Computed values

r²SCAN gives Co1 La2 Ni1 (Amm2) a ρ of 6.81 g/cc, a decomposition energy ΔEd (compound minus competing phases) of 89 meV per atom, an E_coh per atom of 4.39 eV atom⁻¹ and a D(EF) of 0.66 per eV per atom.